Computed values

crystal & symmetry & method & remark & formation enthalpy [eV/atom] \\
\hline
Ba6Mo3WO18 & R3 & GAM & doubtful: it includes the strain energy of another functional's geometry & -2.21 \\
rhombohedral indium bismuth telluride (InBi2Te4) & R-3m & vdW-DF-cx & doubtful: it includes the strain energy of another functional's geometry & -0.24 \\
monoclinic ordered Ba0.5Sr0.5Tl2S2 & P2/m & rev-vdW-DF2 & - & -1.18 \\
HfTiZnN & Cmcm & GGA-PBEsol & - & -1.18 \\